First-principles data

CH3 adsorbed on Ir(111) precovered with 3.1 acac per nm² (1.61 nm² cell, acac: acetylacetonate) was studied in rev-vdW-DF2 (remark: the layer rearranges into a higher form than its reference, and a lower one may exist; the layer has a lower arrangement that the search missed; the search may have missed a lower arrangement of the layer), where its shortest interfacial C–Ir bond, adsorbate C to surface Ir equals 2.12 Å and its length of the C–H bond in the adsorbed state equals 1.10 Å.